Crystal & Symmetry & Method & Remark & Result \\
\hline
Sn$_2$Mg$_2$SSe$_3$ & P3m1 & DFT (r2SCAN) & - & calculated band gap 1.07 eV \\
LiLa$_2$FeO$_6$ & R$\bar{3}$ & DFT (r2SCAN) & not the ground state & mean electron effective mass 1.50 m_e \\